DFT results

According to Stillinger-Weber (force field), Cd₂ZnSeTe₂ [I-4m2, no. 119] has a G_VRH of 22.58 GPa, an isotropic Young's modulus in the Voigt–Reuss–Hill (VRH) scheme of 58.68 GPa, a C11 of 82.44 GPa, a C12 of 28.01 GPa, a C13 of 36.23 GPa and a C33 of 72.96 GPa.
According to r²SCANh, BaPb₂S₃ [P-3m1, no. 164] has a computed largest energy gap near the Fermi level of 1.993 eV and a computed ε(lowest unoccupied) − ε(highest occupied) of 1.993 eV.
According to HSE, Ba₃Pd₂Ga₂ [Immm, no. 71] has a DOS within ~0.2 eV of EF of 0.457 states/eV per atom.
At the optB88-vdW level, vanadium replacing Sn (site 2 of 2) in SnS₂ [R-3m, no. 166] (1 in 12) (remark: doubtful: it includes the strain energy of another functional's geometry) shows a substitutional energy of -1.06 eV.
At the SevenNet-0 (machine-learned potential) level, a neutral Pb monovacancy in Zr₅Pb₃As [P6₃/mcm, no. 193] (36-atom cell, from the pure elements) shows an E_form of 2.27 eV.
At the HSE level, Cd substituting for Mn in CsMnF4 [P4/n] (1 in 4) shows a computed largest energy gap near the Fermi level of 3.743 eV, a computed ε(lowest unoccupied) − ε(highest occupied) of 3.743 eV, a total spin magnetic moment of the cell of 11 Bohr magnetons and a maximum spin magnetic moment on a single atom of 3.425 Bohr magnetons.
At the HISS+SOC level, the (110) surface of La3Zn2Al [P4/mmm] (7.8 Å film) shows a computed band gap of 0.00 eV.
According to HSE12s, corundum-type In₂S₃ has a computed band gap of 1.56 eV. As measured, In2S3 (β, I41/amd) has a band gap of 2.0 eV.
At the HSE level, Ba2PtPdGa6 [R-3m] shows a DOS within ~0.4 eV of EF of 0.211 states/eV per atom.
At the HISS level, a neutral Cl monovacancy (1-fold site) in a sheet of AgAuCl₄ (36-atom cell) shows a computed largest energy gap near the Fermi level of 2.532 eV, a computed ε(lowest unoccupied) − ε(highest occupied) of 2.532 eV, a total spin magnetic moment of the cell of 1 Bohr magnetons and a maximum spin magnetic moment on a single atom of 0.436 Bohr magnetons.
At the HSE level, a neutral Ga vacancy in Hf5Ga2C3 [C2/m] (30-atom cell) shows a DOS within ~0.4 eV of EF of 0.272 states/eV per atom.
According to LDA, Zn₅HgSe₆ [P1, no. 1] (remark: doubtful: it includes the strain energy of another functional's geometry) has a mixing energy relative to HgSe and ZnSe in the P3221 structure of 12.42 meV/atom.
According to vdW-DF-cx, a neutral La vacancy (site 2 of 2) in La3Rh9P2 [P-3m1] (28-atom cell) has a DOS within ~0.4 eV of EF of 0.807 states/eV per atom.
According to r²SCAN, a neutral Fe vacancy in Zr4FeCo [I422] (24-atom cell) has a DOS within ~0.4 eV of EF of 1.067 states/eV per atom.
According to TM, the (10-10) surface of PtCu2 [P-3m1] (9.2 Å film) has a work function φ of 5.00 eV.
According to r²SCAN, a neutral O interstitial defect in Sr₅Ca₂ [C2/m, no. 12] (28-atom cell) has a DOS within ~0.4 eV of EF of 1.131 states/eV per atom.
According to GGA-PBEsol, HfTi5Ga6 [Immm] has a compression modulus of 127 GPa.
At the GGA-PBEsol level, the MgLaCu(10-10) surface [P-62m, no. 189] (6.6 Å film) shows a surface formation energy of 1.09 J m⁻².
According to HSE, the TlInF₃(010) surface [C2/m, no. 12] (4.4 Å film) has a computed band gap of 4.27 eV.
At the r²SCAN level, Ta₅VPt₂ [P-4m2, no. 115] shows a mean atomic volume of 16.8 Å³ per atom.
At the GGA-PBEsol level, W replacing Sr (5-fold site) in Sr₅O₄ [I4/m, no. 87] (1 in 20) (remark: doubtful) shows a substitutional energy of 5.79 eV.
According to HSE, Zr replacing Pt in L12 TiPt₃ (3.7% Zr) has a DOS within ~0.4 eV of EF of 0.357 states/eV per atom.
At the BEEF-vdW level, CuMn₂Ge₂ [P2/c, no. 13] shows a DOS within ~0.4 eV of EF of 0.567 states/eV per atom, a spin polarization around the Fermi energy of -8.94 % and a maximum spin magnetic moment on a single atom of 1.941 Bohr magnetons.
At the r²SCAN+D3(BJ)-ATM level, Ti replacing Zr in LaZrTe₃ [C2/m, no. 12] (1 in 6) shows a DOS within ~0.4 eV of EF of 0.357 states/eV per atom, a spin polarization around the Fermi energy of 12.32 %, a total spin magnetic moment of the cell of 0.744 Bohr magnetons and a maximum spin magnetic moment on a single atom of 1.281 Bohr magnetons.
According to vdW-DF-cx, a neutral Pb-on-Hg antisite defect in PbSn₂HgTe₄ [P2/m, no. 10] (32-atom cell, from the pure elements) (remark: doubtful: it includes the strain energy of another functional's geometry) has an E_form of -0.80 eV.
According to vdW-DF3-opt1, the ordered In₀.₅Al₀.₅Bi(110) surface [I-42d, no. 122] (4.6 Å film) has a VBM depth below vacuum of 4.71 eV.
At the HSE level, Ru replacing Al (next to 6 Al and 6 Co) in Co₂Al₅ [P6₃/mmc, no. 194] (1 in 20) shows a substitutional energy of 1.13 eV.
According to GAM, the (11-20) surface of InAl3As3Sb [P3m1] (4.2 Å film) has an electron affinity (EA) of 3.43 eV.
At the HSE level, the ordered GaP₀.₇₅Sb₀.₂₅(010) surface [Cm, no. 8] (5.9 Å film) shows a computed band gap of 0.87 eV.
According to LDA, a neutral P monovacancy (site 3 of 4) in Ga₅AlP₆ [Pmm2, no. 25] (24-atom cell, from the pure elements) (remark: doubtful: it includes the strain energy of another functional's geometry) has an E_form of 3.64 eV.
According to HISS, the ScMoO₄F(110) surface [C2/m, no. 12] (10.5 Å film) has an electron affinity (EA) of 4.58 eV.
According to r²SCAN, a neutral La monovacancy in Mg₈LaAg₄ [I4/mmm, no. 139] (52-atom cell, from the pure elements) has an E_form of 2.41 eV.